DFT results

Compound & Space group & Method & Atomic volume [Å³ per atom] \\
\hline
hexagonal AgIn$_{7}$ & P-6m2, hexagonal & PET-OMat-S (machine-learned potential) & 26.3 \\